{"formula": "AuBrCs2", "sg": "P4/mmm, no. 123", "xc": "r2SCAN shifted to the HSE06 gap + spin-orbit coupling", "refractive index at long wavelengths": 2.10, "electronic permittivity": 4.40, "refractive index at 589 nm": 2.26, "birefringence at long wavelengths": 0.051, "birefringence at 589 nm": 0.113, "Abbe number": 7.4}
{"formula": "Cs4CuAgP2", "sg": "C2/m", "xc": "r2SCAN+rVV10 shifted to the HSE06 gap", "refractive index at long wavelengths": 2.54, "electronic permittivity": 6.46, "refractive index at 589 nm": 3.17, "birefringence at long wavelengths": 0.298, "birefringence at 589 nm": 0.961, "onset of direct absorption at 1 per μm [eV]": 1.78}
{"formula": "C30H30O4", "sg": "P-1, no. 2", "xc": "r2SCAN+rVV10 shifted to the HSE06 gap", "refractive index at long wavelengths": 1.93, "electronic permittivity": 3.74, "birefringence at long wavelengths": 0.375, "birefringence at 589 nm": 1.708, "onset of direct absorption at 1 per μm [eV]": 1.80, "computed onset above band gap [eV]": 0.05}
{"formula": "CaGe2O7U", "sg": "C2, no. 5", "xc": "r2SCAN+U shifted to the HSE06 gap", "refractive index at long wavelengths": 1.79, "electronic permittivity": 3.21, "refractive index at 589 nm": 1.82, "birefringence at long wavelengths": 0.030, "birefringence at 589 nm": 0.031, "Abbe number": 41}
{"formula": "AcCoF6", "sg": "C2/m, no. 12", "xc": "r2SCAN+U shifted to the HSE06 gap", "refractive index at long wavelengths": 1.64, "electronic permittivity": 2.69, "refractive index at 589 nm": 1.66, "birefringence at long wavelengths": 0.079, "birefringence at 589 nm": 0.089, "Abbe number": 40}
{"formula": "CaCl6MgSr", "sg": "P-31c, no. 163", "xc": "r2SCAN+rVV10 shifted to the HSE06 gap", "refractive index at long wavelengths": 1.67, "electronic permittivity": 2.80, "refractive index at 589 nm": 1.69, "birefringence at long wavelengths": 0.015, "birefringence at 589 nm": 0.016, "Abbe number": 48}
{"formula": "Cl2DyH", "sg": "P6_3/mmc, no. 194", "xc": "r2SCAN+rVV10 shifted to the HSE06 gap", "refractive index at long wavelengths": 1.96, "electronic permittivity": 3.83, "refractive index at 589 nm": 2.00, "birefringence at long wavelengths": 0.118, "birefringence at 589 nm": 0.132, "Abbe number": 33}
{"formula": "InO9Ta3", "sg": "P2_1/m, no. 11", "xc": "r2SCAN shifted to the HSE06 gap", "refractive index at long wavelengths": 2.17, "electronic permittivity": 4.70, "refractive index at 589 nm": 2.23, "birefringence at long wavelengths": 0.051, "birefringence at 589 nm": 0.062, "Abbe number": 27}